First-principles data

We ran B3LYP-D4/C-PCM on the second transition state of water attack on the GaP model cluster GaCl$_{2}$(H$_{2}$O)-PH$_{2}$ in aqueous solution (Ga–P cleavage pathway) (3 further explicit waters, in pure water, hydrolysis; at this point: Ga-P breaks) and found that its Ga(central)–P(leaving) bond length is 3.022 angstrom and its imaginary-mode frequency ν$_{i}$ (magnitude) is 71 1/cm.
We ran r²SCAN + SOC on YCuAs$_{2}$ (space group P4/nmm) (r2SCAN-optimized geometry) and found that its a-axis ρ₀λ figure of merit in the constant-mean-free-path approximation is 14.0 ×10⁻¹⁶ Ω m², its ρλ along the c axis at constant λ is 322 ×10⁻¹⁶ Ω m² and its ρ×λ figure of merit (constant mean free path, from the isotropic average of the conductivity tensor) is 20.6 ×10⁻¹⁶ Ω m².
When wurtzite Al0.67Sc0.33N with B on 16.7% of the cation sites (stress-free, one quasi-random Al24Sc16B8N48 cell, uniform polarization reversal through the layered hexagonal structure) is calculated with DFT (LDA) (remark: not checked against measurements), the switching barrier E$_{b}$ is 154.8 meV per formula unit and the energy difference between the reversed and initial states at fixed dopant positions is 35.4 meV per formula unit.
When Y on Ge's site in diamond-cubic Ge (space group Fd-3m) (charge +1, Y relaxed off the site, no free-carrier scattering) is calculated with HSE06 (partly with r²SCAN force constants) + T-matrix and Boltzmann transport (remark: the same calculation in r2SCAN missed its lab check on dopants that give free carriers; from a small supercell, whose images affect the defect strongly; rough, as an atom is too loosely held to be harmonic), the lattice contribution to the thermal conductivity at room temperature with 1 × 10¹⁷ defects per cm³ is 66.1 W/(m·K), the 300 K lattice thermal conductivity at a defect density of 1E18 cm-3 is 63.0 W/(m·K), the phonon thermal conductivity at room temperature and a defect density of 1 × 10¹⁹ cm⁻³ is 48.9 W/(m·K) and the 300 K lattice thermal conductivity at a defect density of 1E20 cm-3 is 23.5 W/(m·K).